Al4N2PAs(11-20) surface (P3m1, #156), 7.0 Å slab
functional: HSE06
electron affinity (EA): 3.28 eV

InScYN3(010) surface (Pmmn, #59), 4.7 Å slab
functional: PBEsol
electron affinity (EA): 2.43 eV

MnNaRb2O4(010) surface (P21/m, #11), 14.9 Å slab
functional: HSE06
electron affinity (EA): 1.99 eV

BaKSb(11-20) surface (P63/mmc, #194), 8.9 Å slab
functional: HSE06
electron affinity (EA): 2.40 eV

InAlTe3 (Cc), (010) surface, 19.3 Å film
functional: HSE06
electron affinity (EA): 4.02 eV

MnTiO4(001) surface (P2/c, #13), 7.3 Å slab
functional: PBEsol
remark: not the ground state
electron affinity (EA): 5.87 eV

VScO3(10-11) surface (R-3, #148), 8.5 Å slab
functional: r²SCAN
electron affinity (EA): 2.76 eV

magnesium sesquicarbide(001) surface (Pnnm, #58), 3.7 Å slab
functional: MS-PBEl
electron affinity (EA): 1.93 eV

ordered ZnS0.8Te0.2(100) surface (I-4, #82), 4.3 Å slab
functional: PBEsol
electron affinity (EA): 3.93 eV

Ba2GeO2S2 (P21/m), (010) surface, 15.3 Å film
functional: r²SCAN
electron affinity (EA): 2.34 eV

barium nitride hydride(11-20) surface (P-3m1, #164), 3.9 Å slab
functional: WC
electron affinity (EA): 0.91 eV

HgPb2S2I2(010) surface (C2/m, #12), 11.1 Å slab
functional: HSE06
electron affinity (EA): 3.30 eV

HfZr2SiC4 (P3m1), (11-20) surface, 8.6 Å film
functional: vdW-DF2
electron affinity (EA): 3.29 eV

Y2Se2Te(100) surface (Immm, #71), 8.4 Å slab
functional: HSE12
electron affinity (EA): 3.04 eV

ordered Mg0.6Hg0.4Se(100) surface (I-4m2, #119), 6.4 Å slab
functional: HSE06
electron affinity (EA): 3.88 eV

CuBa2LiP2(11-20) surface (P-6m2, #187), 4.3 Å slab
functional: r2SCAN+D3(BJ)
electron affinity (EA): 1.40 eV